Crystal, Symmetry, Case, Method, Remark, Result
Ge2PdSrZn, "I-4m2, No. 119", -, GGA-PBEsol, -, density of states within about 0.2 eV of the Fermi level 0.335 states/eV per atom; shear modulus (Hill average) 36.37 GPa; Young's modulus (Hill average) 94.66 GPa; elastic constant C11 136.5 GPa; elastic constant C12 31.36 GPa; elastic constant C13 62.19 GPa
NbVC, Pnma, "(010) surface, 8.9 Å film", r²SCAN, -, density of states within about 0.2 eV of the Fermi level 0.491 states/eV per atom
Al7Ga2W2, "C2/m, No. 12", "(010) surface, 4.1 Å thick film", r²SCAN, -, density of states within about 0.2 eV of the Fermi level 0.825 states/eV per atom
Ag8Au, "I4/mmm, No. 139", "(100) surface, 8.6 Å thick film", GAM, -, density of states within about 0.2 eV of the Fermi level 0.312 states/eV per atom
Gd2CoAl4Ge2, I4/mmm, "(100) surface, 4.1 Å film", GGA-PBEsol, -, density of states within about 0.2 eV of the Fermi level 0.863 states/eV per atom; spin polarisation near the Fermi level -36.26 %; largest spin moment on one atom 7.022 μB
BiCuZn, "F-43m, No. 216", -, BEEF-vdW, -, density of states within about 0.2 eV of the Fermi level 0.342 states/eV per atom; mean Fermi velocity 10.41 10⁵ m/s
AuPdScZn, "F-43m, No. 216", "(110) surface, 9.0 Å thick film", HSE, "doubtful: the k-mesh, or the interpolation on it, may be too coarse", density of states within about 0.2 eV of the Fermi level 0.384 states/eV per atom
ZrNbSe4, P2/m, -, HISS+SOC, -, density of states within about 0.2 eV of the Fermi level 0.325 states/eV per atom
TiNb2Ru3, P4/mmm, "(110) surface, 8.6 Å film", HISS, -, density of states within about 0.2 eV of the Fermi level 0.458 states/eV per atom
CoMo2W2, "Cm, No. 8", "(010) surface, 7.8 Å thick film", r²SCAN, -, density of states within about 0.2 eV of the Fermi level 0.893 states/eV per atom; spin polarisation near the Fermi level -1.29 %; largest spin moment on one atom 1.858 μB
HfN2TiZr2, "Amm2, No. 38", -, r²SCAN, -, density of states within about 0.2 eV of the Fermi level 0.446 states/eV per atom
AgAlAu4Mg2, "R-3m, No. 166", "(11-20) surface, 6.8 Å thick film", HSEsol, -, density of states within about 0.2 eV of the Fermi level 0.319 states/eV per atom
Cu2Al, -, "(001) film, about 8 Å thick ({0001} on the underlying hexagonal axes), with In for the outermost Al", GGA-PBEsol, -, density of states within about 0.2 eV of the Fermi level 0.358 states/eV per atom
Zr2Nb2C3, C2/m, "(001) surface, 5.3 Å film", GGA-PBEsol, -, density of states within about 0.2 eV of the Fermi level 0.787 states/eV per atom
Ti2Te3, C2/m, -, r²SCAN, -, density of states within about 0.2 eV of the Fermi level 0.718 states/eV per atom
lanthanum monoxide (LaO), "I-43m, No. 217", "(001) surface, 11.1 Å thick film", r2SCAN+D3(BJ)-ATM, -, density of states within about 0.2 eV of the Fermi level 0.491 states/eV per atom
BaCuZn2, "R-3m, No. 166", "(11-20) surface, 8.5 Å thick film", r2SCAN+SOC, -, density of states within about 0.2 eV of the Fermi level 0.646 states/eV per atom
WC-type ruthenium monoboride, -, "(11-20) surface, 8.5 Å thick film", optPBE-vdW, -, density of states within about 0.2 eV of the Fermi level 0.523 states/eV per atom
ordered Mg0.8Zn0.2Y, "P4/mmm, No. 123", "(101) surface, 10.8 Å thick film", HSE12, -, density of states within about 0.2 eV of the Fermi level 0.691 states/eV per atom
Al2Ir3Mo, "P4/mmm, No. 123", "(110) surface, 8.1 Å thick film", GGA-PBEsol, -, density of states within about 0.2 eV of the Fermi level 0.690 states/eV per atom
Mo2TaTi2, "R-3m, No. 166", "(0001) surface, 4.6 Å thick film", r2SCAN+SOC, -, density of states within about 0.2 eV of the Fermi level 1.001 states/eV per atom
Ag4CuZn5, "P4/mmm, No. 123", "(110) surface, 4.2 Å thick film", HSE, doubtful, density of states within about 0.2 eV of the Fermi level 0.255 states/eV per atom
In2SnSrZn, "I4mm, No. 107", "(100) surface, 9.5 Å thick film", GGA-PBEsol, -, density of states within about 0.2 eV of the Fermi level 0.481 states/eV per atom
Ge2Ni6Si, "P-62m, No. 189", "(10-10) surface, 22.2 Å thick film", GGA-PBEsol, -, density of states within about 0.2 eV of the Fermi level 0.440 states/eV per atom